Simulation summary

the gas-phase ion-pair formation e⁻ + SeCl(NHtBu) → SeCl⁻ + NHtBu⁺ (rearranged) + e⁻
functional: PBE0-D3(BJ)//ωB97X-D3(BJ)
remark: not checked against measurements
thermochemical threshold energy at 0 K: 5.12 eV

Cl⁻ formation from gaseous TaCl₅(PH₃) by electron-induced ion-pair dissociation, leaving TaCl₄(PH₃)⁺
functional: CCSD(T)//ωB97X-D3(BJ)
remark: not checked against measurements
thermochemical threshold energy at 0 K: 6.94 eV

gas-phase dissociative electron attachment e⁻ + NbF4(OiPr) → NbF3(OiPr)⁻ + F
functional: r2SCAN-D4//ωB97X-D3(BJ)
remark: not checked against measurements
thermochemical threshold energy at 0 K: 4.64 eV

the gas-phase dissociative electron attachment e⁻ + SbH2(NiPr2) → SbH2 + NiPr2⁻
functional: PBE0-D3(BJ)//ωB97X-D3(BJ)
remark: not checked against measurements
thermochemical threshold energy at 0 K: 1.24 eV

gas-phase ion-pair formation e⁻ + Co(CO)2(NO)(py) → Co(CO)2(py)⁺ + NO⁻ + e⁻, py: pyridine
functional: PBE0-D3(BJ)//ωB97X-D3(BJ)
remark: not checked against measurements
thermochemical threshold energy at 0 K: 7.37 eV

gas-phase dissociative electron attachment e⁻ + WO2(OMe)2 → WO(OMe)2 + O⁻
functional: CCSD(T)//ωB97X-D3(BJ)
remark: not checked against measurements
thermochemical threshold energy at 0 K: 5.50 eV

gas-phase dissociative electron attachment e⁻ + LaH(NEtMe)2 → La(NEtMe)2⁻ + H
functional: ωB97M-V//ωB97X-D3(BJ)
remark: not checked against measurements
thermochemical threshold energy at 0 K: 2.44 eV

gas-phase dissociative ionization e⁻ + Ni(OH)(hfac) → Ni(OH)⁺ + hfac + 2 e⁻, hfac: hexafluoroacetylacetonato
functional: ωB97M-V//ωB97X-D3(BJ)
remark: not checked against measurements
thermochemical threshold energy at 0 K: 12.68 eV

gas-phase ion-pair formation e⁻ + AsMe2(OSiMe3) → AsMe2⁺ + OSiMe3⁻ + e⁻
functional: ωB97M-V//ωB97X-D3(BJ)
remark: not checked against measurements
thermochemical threshold energy at 0 K: 8.61 eV

gas-phase dissociative electron attachment e⁻ + MnCp(CO)2(PH3) → MnCp(CO)(PH3)⁻ + CO
functional: ωB97M-V//ωB97X-D3(BJ)
remark: not checked against measurements; the double hybrid and the other functionals disagree
thermochemical threshold energy at 0 K: 1.21 eV

gas-phase dissociative electron attachment e⁻ + Co(EtCp)F → CoF⁻ + EtCp
functional: B2GP-PLYP-D3(BJ)//ωB97X-D3(BJ)
remark: not checked against measurements
thermochemical threshold energy at 0 K: 2.11 eV

gas-phase ion-pair formation e⁻ + As(NHMe)3 → As(NHMe)2⁻ + NHMe⁺ (rearranged) + e⁻
functional: r2SCAN-D4//ωB97X-D3(BJ)
remark: not checked against measurements
thermochemical threshold energy at 0 K: 7.99 eV

the gas-phase dissociative ionization e⁻ + GaCl2(hmds) → GaCl2 + hmds⁺ (rearranged) + 2 e⁻, hmds: bis(trimethylsilyl)amido
functional: r2SCAN-D4//ωB97X-D3(BJ)
remark: not checked against measurements
thermochemical threshold energy at 0 K: 9.47 eV

capture of a free electron by vapor-phase AsH₂(NiPr₂) with dissociation to AsH₂⁻ + NiPr₂
functional: r2SCAN-D4//ωB97X-D3(BJ)
remark: not checked against measurements
thermochemical threshold energy at 0 K: 0.74 eV

gas-phase dissociative electron attachment e⁻ + YCp2Br → YCpBr + Cp⁻
functional: ωB97M-V//ωB97X-D3(BJ)
remark: not checked against measurements
thermochemical threshold energy at 0 K: 2.82 eV

gas-phase dissociative ionization e⁻ + S(OtBu)2 → S(OtBu) + OtBu⁺ (rearranged) + 2 e⁻
functional: ωB97M-V//ωB97X-D3(BJ)
remark: not checked against measurements
thermochemical threshold energy at 0 K: 8.62 eV

the gas-phase ion-pair formation e⁻ + MgCp(OtBu) → MgCp⁺ + OtBu⁻ + e⁻
functional: B2GP-PLYP-D3(BJ)//ωB97X-D3(BJ)
remark: not checked against measurements
thermochemical threshold energy at 0 K: 8.97 eV

the gas-phase ion-pair formation e⁻ + PH2(NiPr2) → PH2⁻ + NiPr2⁺ (rearranged) + e⁻
functional: B2GP-PLYP-D3(BJ)//ωB97X-D3(BJ)
remark: not checked against measurements
thermochemical threshold energy at 0 K: 6.17 eV